First-principles data

## Ca2HgAsP (Cmc2_1, no. 36), temperature: 800
PET-MAD corrected by r²SCAN+rVV10 results
max(α_a, α_b, α_c) − min(α_a, α_b, α_c) for 300–800 K (MD, DFT-corrected potential): 16.2 ×10⁻⁶ K⁻¹